At the PET-MAD-S 1.6+D3(BJ) (machine-learned potential) level, TaP in I41md (-2.4% uniaxial strain along [110]) shows a strain-induced change in total energy of 9.662 meV atom⁻¹ and a σ_uniaxial (tensile > 0) of -8.727 GPa.